First-principles data

Compound  Symmetry  System  Functional  Density of states within about 0.4 eV of the Fermi energy [states/eV per atom]
Ga2V3TaC2  No. 156  -  PBEsol+SOC  0.547
La14YAl  P4/mmm  neutral La vacancy (site 2 of 5), 32-atom cell  r2SCAN  1.484